[PBEsol] amorphous SiO2 surface model (OH coverage = 4.1 nm⁻²), band of the O-H stretch of hydrogen-bonded OH bonded to Si (the higher in wavenumber of 2 such; one mode per cell) at the reacting site before the step O-H* + SiMe3(NMe2) → O-SiMe2(NMe2)* + CH4, 1.5 nm² cell (remark: not checked against measurements; one small patch, and a learned potential made the glass; rough, from few k-points): infrared intensity (per cell, summed over both in-plane directions) = 650 km/mol
[PBEsol] otherwise H-terminated Si(001)-2×1, band of the rock of SiH2 bonded to Ge and Si (mixed with the rock of SiH3 bonded to Si; motion of the slab's own bonds; one mode per cell) at the reacting site after the step Si2H6(g) → Si2H5* + H* (at the two atoms of one dimer (bare Si and bare Ge)), 2.4 nm² cell (remark: not checked against measurements; the product may have lower forms; less sure, as it couples to atoms that were held; rough, from few k-points): infrared intensity (per cell, summed over both in-plane directions) = 3.6 km/mol